second intermediate in the aqueous cleavage of the Si-Sb bond of SiH2(OH)-SbH2 (a cluster model of antimony-doped silicon) by F⁻ with NH4⁺, 3 further explicit waters, etchant at 1 mol/L, its parts already together, associative path; at this point: with the bond broken and a new group on the center by B3LYP-D4/C-PCM → Si-Sb bond distance (bond to the leaving group) 4.405 Å, interatomic distance between Si and F in the new bond 1.626 Å, angle between the newly formed bond and the leaving-group bond 99 °
second intermediate in the aqueous cleavage of the Si-Sb bond of Si(OH)3-SbH2 (a cluster model of antimony-doped silicon) by HF2⁻, 3 further explicit waters, etchant at 1 mol/L, associative path; at this point: with the bond broken and a new group on the center by B3LYP-D4/C-PCM → Si-Sb bond distance (bond to the leaving group) 4.643 Å, interatomic distance between Si and F in the new bond 1.610 Å, angle between the newly formed bond and the leaving-group bond 103 °
second transition state in the aqueous cleavage of the Si-Sb bond of SiF3-SbH2 (a cluster model of antimony-doped silicon) by water, 3 further explicit waters, in pure water, associative path; at this point: Si-Sb breaks by B3LYP-D4/C-PCM → Si-Sb bond distance (bond to the leaving group) 3.416 Å, imaginary frequency magnitude 95 cm^-1
first transition state in the aqueous cleavage of the Si-Sb bond of SiF3-SbH2 (a cluster model of antimony-doped silicon) by HF, 3 further explicit waters, etchant at 1 mol/L, associative path; at this point: Si-F forms and H transfer by B3LYP-D4/C-PCM → Si-Sb bond distance (bond to the leaving group) 2.572 Å, imaginary frequency magnitude 160 cm^-1, Si-F distance (forming bond) 2.411 Å, angle of the bond being formed to the leaving-group bond 78 °